With HSE06, we obtain for a regular Hf-O bond near the interface of HfO2/nitrided SiO2 on Si(001) (1.1 Å into the amorphous SiO2 from interface 2, the first interface of SiO2 with HfO2, total charge 0, reaction: Hf-O + HF → Hf-F + H-O) (remark: one path at one site in one model; a doubtful saddle; may include a change elsewhere in the stack; no saddle lies above both ends; not checked against measurements) a TS energy referenced to the separated reactants, neutral site and gas-phase HF of 1.60 eV. With r2SCAN, we obtain for V_O near the SiO₂/Si₀.₅Ge₀.₅(001) interface, Si₀.₅Ge₀.₅ strained to Si (0.9 Å into the Si0.5Ge0.5 from interface 1, total charge 0, reaction: Si-Si + HF → Si-F + H-Si) (remark: one path at one site in one model; not checked against measurements) a TS energy referenced to the separated reactants, neutral site and gas-phase HF of 0.72 eV and an energy change from the isolated neutral site and gaseous HF to the final state of -1.71 eV.